Simulation summary

a single Ir adatom at a close-packed step of Mo(110) was studied in transition-state theory on r²SCAN+rVV10 (remark: this method missed its lab check on barriers; the slab's magnetism may be an artefact), where its single-path rate of adatom descent at the step via the hopping mechanism at 25 °C equals 6.6e-09 s⁻¹, its single-path rate of adatom descent at the step via the hopping mechanism at 100 °C equals 8e-05 s⁻¹, its single-path rate of adatom descent at the step via the hopping mechanism at 250 °C equals 3.6 s⁻¹ and its single-path rate of adatom descent at the step via the hopping mechanism at 400 °C equals 1400 s⁻¹.

an isolated Ir adatom at an Ti-alloyed A-type step edge on Ir(111) (Ti in alternate edge sites) was studied in transition-state theory on RPBE with r²SCAN+rVV10's prefactor (remark: the same calculation in r2SCAN+rVV10 missed its lab check on barriers; the added element's arrangement is assumed), where its single-path rate of adatom descent at the step via the hopping mechanism at 25 °C equals 2.5 s⁻¹, its single-path rate of adatom descent at the step via the hopping mechanism at 100 °C equals 650 s⁻¹, its single-path rate of adatom descent at the step via the hopping mechanism at 250 °C equals 370000 s⁻¹ and its single-path rate of adatom descent at the step via the hopping mechanism at 400 °C equals 1.2e+07 s⁻¹.

Within transition-state theory on PBEsol, a single Ru atom adsorbed at the B step edge (triangular microfacet) of Rh(111) (remark: the same calculation in r2SCAN+rVV10 missed its lab check on barriers; the adatom is metastable, as it's lower once it enters or rearranges the surface; functionals disagree on its spin) is found to have a single-path rate of adatom descent at the step via the hopping mechanism at 25 °C of 120000 s⁻¹, a single-path rate of adatom descent at the step via the hopping mechanism at 100 °C of 3.3e+06 s⁻¹, a single-path rate of adatom descent at the step via the hopping mechanism at 250 °C of 1.4e+08 s⁻¹ and a single-path rate of adatom descent at the step via the hopping mechanism at 400 °C of 1.1e+09 s⁻¹.

Within transition-state theory on PBEsol, a lone Ru adatom at an A step (square microfacet) of Ru(0001), with Ta at every third step-edge site (remark: the same calculation in r2SCAN+rVV10 missed its lab check on barriers; the added element's arrangement is assumed) is found to have a single-path rate of adatom descent at the step via the hopping mechanism at 25 °C of 4.3e-08 s⁻¹, a single-path rate of adatom descent at the step via the hopping mechanism at 100 °C of 0.00043 s⁻¹, a single-path rate of adatom descent at the step via the hopping mechanism at 250 °C of 16 s⁻¹ and a single-path rate of adatom descent at the step via the hopping mechanism at 400 °C of 5300 s⁻¹.

a single Mn adatom at a close-packed step on the Cu(100) surface was studied in transition-state theory on RPBE with r²SCAN+rVV10's prefactor (remark: the same calculation in r2SCAN+rVV10 missed its lab check on barriers), where its single-path rate of adatom descent at the step via the hopping mechanism at 25 °C equals 29 s⁻¹, its single-path rate of adatom descent at the step via the hopping mechanism at 100 °C equals 5000 s⁻¹, its single-path rate of adatom descent at the step via the hopping mechanism at 250 °C equals 1.8e+06 s⁻¹ and its single-path rate of adatom descent at the step via the hopping mechanism at 400 °C equals 4.6e+07 s⁻¹.

Within transition-state theory on r²SCAN+rVV10 with RPBE's prefactor, a single Ir adatom at a close-packed step of fcc Co(100) (remark: this method missed its lab check on barriers; the adatom is metastable, as it's lower once it enters or rearranges the surface) is found to have a single-path rate of adatom descent at the step via the hopping mechanism at 25 °C of 2.1e-13 s⁻¹, a single-path rate of adatom descent at the step via the hopping mechanism at 100 °C of 2.3e-08 s⁻¹, a single-path rate of adatom descent at the step via the hopping mechanism at 250 °C of 0.012 s⁻¹ and a single-path rate of adatom descent at the step via the hopping mechanism at 400 °C of 18 s⁻¹.

a single Au adatom at an A step (with a square microfacet) of Al(111) was studied in transition-state theory on RPBE with r²SCAN+rVV10's prefactor (remark: the same calculation in r2SCAN+rVV10 missed its lab check on barriers; only a scale, as the barrier is under 3 kT), where its single-path rate of adatom descent at the step via the hopping mechanism at 400 °C equals 1.1e+11 s⁻¹.